Simulation summary

Calculations on the (001) face of tetragonal CaGe2Ru2 in I4/mmm, No. 139 (terminated by Ca over Ge) with r2SCAN yield a work function of 2.28 eV. With r2SCAN+rVV10 with HSE06 band edges, we obtain for N on O's site in C19H13BrO3S in P-1 (site 2i at 0.28 0.72 0.01) a transition level above valence band (0/-1) of 1.49 eV and a transition level below conduction band (0/-1) of 2.03 eV.